Simulation summary

amorphous InGaZnO_x (In/Ga/Zn molar ratio 3/2/1), O atom (bonded to 1 In and 2 Ga at 1.85 to 2.31 Å), undefected host, quenched structure no. 5 by r²SCAN (remark: such values missed their lab check; a learned potential made the glass; the sign means little, as η is near 1) -> ¹⁷O C_Q -3.88 MHz, EFG tensor asymmetry 0.99
h-boron nitride (P63/mmc, #194), B–O defect pair (BN–ON), at the measured lattice, charge 0, spin 1/2, about C1 symmetry, nucleus: B with 1 N at 1.42 Å, 1 O at 1.53 Å and 1 B at 1.55 Å, 1.55 Å from the atom with the most spin by HSE -> ¹¹B quadrupolar coupling constant C_Q -4.61 MHz, asymmetry parameter of the electric-field-gradient (EFG) tensor 0.52, atomic spin population (Voronoi partitioning) 0.157 electrons, s-orbital spin population in the atom's PAW sphere 0.001 electrons, atomic p spin population ρ_p (PAW sphere) 0.067 electrons
low quartz (silicon(IV) oxide), N–S defect pair (NO–SO), charge 0, spin 1/2, about C1 symmetry, nucleus: O with 2 Si at 1.60 to 1.61 Å, 5.37 Å from the atom with the most spin by r²SCAN on HSE06 geometries -> C_Q(¹⁷O) -5.13 MHz, atomic spin population (Voronoi partitioning) 0.011 electrons
tetragonal perovskite barium titanium oxide, Li-on-Ba substitution (LiBa) by DD-RSH-CAM (remark: the perfect host is probably unstable at 0 K) -> nearest-neighbor Li-O distance (charge state +1) 1.95 Å, off-center displacement of Li (charge state +1) 0.91 Å, nearest-neighbor Li-O distance (charge state -1) 2.06 Å, off-center displacement of Li (charge state -1) 1.17 Å
oxidation of the Si-Si bond in the silicon cluster model SiF3-SiH3 by aqueous H2O2/HCl, 1 mol dm⁻³ preassociated etchant, 3 further water molecules treated explicitly, oxidation in more than one elementary step by DLPNO-CCSD(T)/CBS//B3LYP-D4 plus ωB97M-V/SMD solvation (remark: this method missed its lab check) -> Gibbs energy change ΔG for forming the prereaction complex from the separated reactants at 25 °C 25.9 kJ/mol, ΔG_IM relative to the sum of the isolated reactants (adduct intermediate, T = 25 °C) 58.6 kJ/mol, relative free energy of TS2 with respect to the isolated reactants (2 Si-O bonds formed, Si-Si and O-O bonds broken, at 25 °C) 67.1 kJ/mol, ΔG_PC relative to isolated reactants (T = 25 °C) -525.0 kJ/mol
amorphous InGaZnO_x (In/Ga/Zn molar ratio 1/1/4), O atom (neighbours Ga at 1.86 Å (which has 4 O), Zn at 2.07 Å (5 O), Zn at 2.09 Å (4 O), In at 2.25 Å (5 O)), pristine structure from quench run 5, 1 eV line broadening, absolute energy scale set by the measured peak of ZnO by LAK with a full core hole on r²SCAN geometries (remark: not checked against measurements; a learned potential made the glass) -> absolute height of the 1st of 3 peaks in the oxygen K-edge absorption spectrum 0.99 Mb, O K-edge XAS peak cross-section (peak 2 of 3) 0.65 Mb, σ_peak (O K-edge XAS, peak 3 of 3) 0.36 Mb
HBr adsorbed on bare α-Al2O3(1-102), coverage 0.82 per nm², reacted: split into Br (on Al) and H (on O), 1 Br-H bond opened by r²SCAN+rVV10 (remark: not checked against measurements; other products may be lower) -> reactive chemisorption energy, gas-phase reference (negative = exothermic) -2.05 eV
AlN (aluminium nitride), Zn–Zn defect pair (ZnAl–ZnAl), charge 0, spin 1, about Cs symmetry, nucleus: N with 3 Al at 1.85 to 1.89 Å and 1 Zn at 1.97 Å, 3.24 Å from the atom with the most spin, mean of 2 alike by HSE (remark: sensitive to the k-mesh) -> ¹⁴N Fermi contact hyperfine constant 1.56 MHz, dipolar hyperfine coupling T of ¹⁴N (A∥ = A_iso + 2T) 1.66 MHz, e²Qq/h (¹⁴N) 0.96 MHz, asymmetry parameter of the electric-field-gradient (EFG) tensor 0.46, atomic spin population (Voronoi partitioning) 0.061 electrons, s-orbital spin population in the atom's PAW sphere 0.002 electrons
one excess Bi atom in hydrogenated a-SiN at 20 at.% H, charge -1, Fermi level at the gap centre, ⟨lowest-energy site⟩ averaged over the simulation cells by r²SCAN (remark: not checked against measurements; the glass is a bond-switching model; the guest binds to a flaw of the glass in some cells) -> solution energy referenced to bulk Bi 2.07 eV, solution energy relative to a free Bi atom -0.21 eV
transition state of the gas-phase abstraction Rh(EtCp)(CO)2 + OH → Rh(cyclo[C(CHCH3)CHCHCHCH])(CO)2 + H2O, doublet PES by ωB97X-D3(BJ) -> breaking carbon–hydrogen bond distance 1.34 Å, C-H Mayer bond order (breaking bond) 0.54, r(O–H) for the bond being formed 1.27 Å, Mayer bond order (MBO) of the O–H bond being formed 0.44
a single Zr adatom at a close-packed step of Mo(110) by transition-state theory on r²SCAN+rVV10 (remark: this method missed its lab check on barriers; the slab's magnetism may be an artefact; the prefactor is assumed, and may be tenfold off) -> per-path rate constant for interlayer exchange down the step at 25 °C 6e-05 s⁻¹, per-path rate constant for interlayer exchange down the step at 100 °C 0.12 s⁻¹, per-path rate constant for interlayer exchange down the step at 250 °C 710 s⁻¹, per-path rate constant for interlayer exchange down the step at 400 °C 87000 s⁻¹
amorphous In-Ga-Zn oxide (In:Ga:Zn = 1:2:1), O atom (bonded to 2 Ga and 1 Zn; 3.51 Å from the defect) at interstitial H (charge +1; as a hydroxyl; nearest metals Ga at 2.4 Å, Zn at 2.6 Å, Ga at 2.7 Å, Ga at 3.3 Å and In at 3.4 Å) by LAK on r²SCAN geometries (remark: such values missed their lab check; a learned potential made the glass) -> ¹⁷O C_Q 4.30 MHz
Si (elemental silicon), S–F defect pair (S(Si)–F(i)), charge 0, spin 1/2, about Cs symmetry, nucleus: Si with 4 Si at 2.36 to 2.37 Å, 5.88 Å from the atom with the most spin, mean of 3 alike by r²SCAN on HSE06 geometries (remark: probably depends on the cell's size; sensitive to the k-mesh) -> atomic spin population (Voronoi partitioning) 0.007 electrons
magnesium diffusion in the Rh lattice by r²SCAN (remark: this method missed its lab check) -> Q (formation + migration) 3.59 eV
hexagonal germanium oxide, Al–N defect pair (AlGe–NO), charge +1, spin 1/2, about C1 symmetry, nucleus: O with 1 Al at 1.70 Å and 1 Ge at 1.71 Å, 2.56 Å from the atom with the most spin by r²SCAN on HSE06 geometries -> C_Q(¹⁷O) -5.26 MHz, atomic spin population (Voronoi partitioning) 0.018 electrons
the reaction SiH2I2* → SiH2I* + I* on Si-terminated NiSi2(111) precovered with 1.7 PF3 per nm², 1.15 nm² cell by optB88-vdW//rev-vdW-DF2 (remark: the same calculation in rev-vdW-DF2 missed its lab check on clean surfaces' barriers; an adsorbed state may be short-lived; only an estimate, as no saddle converged) -> forward activation barrier from the adsorbed reactant 0.14 eV, reverse reaction barrier with respect to separately adsorbed products 1.39 eV
gas-phase reaction Ir(Me-amd)3 → Ir(Me-amd)2 + Me-amd, Me-amd: N,N'-dimethylacetamidinato by a collision-limit estimate on PBE0-D3(BJ) (remark: not checked against measurements) -> upper-limit estimate of log10(k_∞ / s⁻¹) at T = 400 °C -0.1
cubic yttrium(III) oxide (Ia-3, #206), F–Si defect pair (FO–SiY), ground-state structure at each charge state q by DD-r²SCAN (remark: its two charges lie on unlike sites or axes; not checked against measurements) -> (2+/0) defect level above the top of the valence band 5.12 eV, shift per unit pressure of the (+2/0) defect level measured from the valence band edge, E_T − E_V 29 meV/GPa, ∂(E_CBM − ε(+2/0))/∂P 0 meV/GPa
pristine tantalum (110) substrate, surface Ta atom (bonded to H and 10 Ta; level with the adsorbate-free surface's top heavy atom; one of 3 alike) beside reacted SiH3(NiPr2) (split into C6H14NSi (on Ta) and 3 × H (on Ta)), adsorbed at a surface density of 0.81 × 10¹⁴ per cm² by r²SCAN on r²SCAN+rVV10 geometries (remark: other products may be lower) -> ground-state Bader charge of Ta 0.05 e, Ta Bader charge (core-hole state, incl. hole charge) -0.64 e, spread of the Ta 4f7/2 initial-state shifts across like atoms (highest minus lowest) 0.14 eV
the reaction Al(C2H5)3Cl* → Al(C2H5)3* + Cl* on Al-terminated D023-ZrAl3(110) by r²SCAN+rVV10//rev-vdW-DF2 (remark: this method puts whole depositions too far uphill) -> ΔE_r (each adsorbed species calculated separately) -0.58 eV
the reaction Al(C2H5)3* → Al(C2H5)2* + C2H5* on Al-terminated γ-TiAl(110) precovered with 2.9 CH3CH(CH3)O per nm², 1.37 nm² cell by rev-vdW-DF2 (remark: this method missed its lab check on clean surfaces' barriers; the saddle has no imaginary mode on a rigid slab; it binds differently on the clean surface) -> TS energy shift, covered minus clean surface, gas-referenced 0.25 eV
amorphous In-Ga-O with In:Ga = 1:5, Ga atom (bonded to 4 O; 3.83 Å from the defect) at an O vacancy holding one H (charge +1; as H on metal; the missing O was bonded to 1 In and 2 Ga; nearest metals Ga at 1.7 Å, In at 2.1 Å, Ga at 2.3 Å, Ga at 3.2 Å and Ga at 3.4 Å) by HSE06 on r²SCAN geometries (remark: such values missed their lab check; a learned potential made the glass) -> ⁷¹Ga quadrupole coupling constant (C_Q) -25.5 MHz
4H-carborundum, F-on-C substitution complexed with a vanadium-on-Si substitution, 4H polytype, charge -1, spin 3/2, on the hexagonal site of Si and the quasi-cubic site of C, about Cs symmetry, nucleus: C with 3 Si at 1.84 to 1.85 Å and 1 V at 2.13 Å, 2.13 Å from the atom with the most spin, mean of 2 alike by DD-PBE0 on HSE06 geometries -> ¹³C Fermi contact term a -8.36 MHz, anisotropic ¹³C HFC A_aniso (A∥ = A_iso + 2A_aniso) -0.38 MHz, atomic spin population (Voronoi partitioning) 0.008 electrons
ZnO (zinc monoxide) (P63mc, #186), Al_Zn at an a-type edge threading dislocation, Burgers vector 1/3⟨11-20⟩, line along [0001], glide plane (1-100), core structure: 8 ring, one defect per 10.4 Å of line by r²SCAN (remark: this method missed its lab check in Si) -> segregation energy to the dislocation with E_F at VBM + 0.18 eV, sign chosen so that positive means attraction 0.38 eV, segregation energy to the dislocation with E_F at VBM + 1.19 eV, sign chosen so that positive means attraction 0.38 eV
aqueous reaction Al(OH)2(H2O)-OSi(OH)3 + H3PO4 (Al–O cleavage, Al silicate cluster model), pathway with the entering group first bound to the metal, at 1 M etchant with 3 more explicit waters by r²SCAN-D4/SMD//B3LYP-D4 (remark: this method missed its lab check; includes the metal's uptake of water; the metal may hold too few waters; forms with a further bridge, which can be much lower, were left out) -> Gibbs energy change ΔG for forming the prereaction complex from the separated reactants at 25 °C -32.0 kJ/mol, Gibbs free energy at 25 °C of intermediate Int1 (after the metal binds a new ligand other than water, before bond cleavage) referenced to the infinitely separated reactants -25.2 kJ/mol, free energy of intermediate 2, with the bond unbroken and a new non-aqua ligand on the metal centre, relative to the isolated reactants at 25 °C -60.4 kJ/mol, TS3 Gibbs energy vs. free reactants (2 H transfers, 25 °C) -36.1 kJ/mol
gaseous nPrCHO, name: butanal by G0W0@ωB97X-D3(BJ)//ωB97X-D3(BJ) -> binding energy of occupied level 1 counted down from the HOMO, degenerate levels counted once 10.2 eV, binding energy of occupied level 2 counted down from the HOMO, degenerate levels counted once 12.4 eV, binding energy of occupied level 3 counted down from the HOMO, degenerate levels counted once 12.6 eV, binding energy of occupied level 4 counted down from the HOMO, degenerate levels counted once 13.0 eV, binding energy of occupied level 5 counted down from the HOMO, degenerate levels counted once 13.3 eV, binding energy of occupied level 6 counted down from the HOMO, degenerate levels counted once 14.5 eV
am-InGaZnO4, O atom (bonded to 2 Ga and 1 Zn; 3.21 Å from the defect) at an O vacancy with one H 2.1 Å away (charge -1; as H on metal; the missing O was bonded to 1 Ga and 2 Zn; the metals nearest to the vacant site are Zn at 1.4 Å, Ga at 1.6 Å, Zn at 2.8 Å, Zn at 3.4 Å and Zn at 3.6 Å) by r²SCAN (remark: not checked against measurements; a learned potential made the glass; metals trap two of the electrons, and in HSE06 such forms are almost never as stable as charge +1; without the cell's charged background, about 0.2 eV higher per unit of positive charge; with the core hole its sign may differ) -> initial-state ΔBE(O 1s) vs. the O mean in the defect-free film -0.26 eV, initial-state ΔBE(O 1s) vs. the same atom without the defect -0.63 eV
product complex of the gas-phase protolysis Ru(CH3)Cp(CO)2 + HCl → Ru(CH3)Cl(CO)2 + CpH, spin multiplicity 1 by ωB97X-D3(BJ) -> ΔS(298 K, 1 bar) relative to separated reactants -124.9 J/(mol K), Hirshfeld fragment charge (first reactant) 0.30 e
Se vacancy near the amorphous Al2O3/monolayer WSe2 interface, 1.5 Å into the 2D WSe2 monolayer from interface 2, 3 W nearest neighbours by TASK (remark: one site in one model; shallow levels aren't counted) -> q_stable at E_F = E_V(monolayer WSe2) 0.00 e, net charge of the most stable defect state when the Fermi level is aligned with the CBM of the WSe2 monolayer -1 e
CdI2-type hafnium(IV) sulfide, C-on-Hf substitution (CHf) by r²SCAN+rVV10 with HSE06 band edges (remark: such peaks were too low in GaN) -> PL peak position for radiative hole capture by the -2 charge state 0.71 eV
saddle point of the gas-phase protolysis reaction WOF4 + (CH3)2NNH2 → WO(CH3N(CH3)NH)F3 + HF, on the singlet surface by ωB97X-D3(BJ) -> r(H–F) for the bond being formed 1.12 Å, Mayer bond order (MBO) of the H–F bond being formed 0.55
amorphous InGaZnO_x (In/Ga/Zn molar ratio 1/1/2), Zn atom (bonded to 4 O; 2.88 Å from the defect) at interstitial H (charge +1; as a hydroxyl; nearest metals In at 2.7 Å, In at 2.8 Å, Zn at 2.9 Å, Zn at 2.9 Å and Ga at 3.1 Å) by r²SCAN (remark: not checked against measurements; a learned potential made the glass; without the cell's charged background, about 0.2 eV higher per unit of positive charge; with the core hole its sign may differ) -> initial-state ΔBE(Zn 1s) vs. the Zn mean in the defect-free film 0.40 eV, initial-state ΔBE(Zn 1s) vs. the same atom without the defect 0.01 eV